Computed values

[r²SCAN] ditantalum boride (Ta2B) in I4/mcm: flat-surface absorptance averaged over the solar spectrum = 44 %, −ε1/ε2 at 633 nm = 0.00, power reflection coefficient at 633 nm = 53 %, variation of reflectance R with polarisation at 633 nm = 4 points, principal plasma energy ratio ħω_p,mid/ħω_p,max = 0.60
[r²SCAN] scandium ruthenium rhodium carbide (Sc2RuRh5C) in I4mm: flat-surface absorptance averaged over the solar spectrum = 40 %, −ε1/ε2 at 633 nm = 0.00, power reflection coefficient at 633 nm = 46 %, visible light transmittance of a film 10 nm thick = 24 %, variation of reflectance R with polarisation at 633 nm = 0 points, ⟨ε2^inter⟩ (λ = 800–2500 nm) = 42.4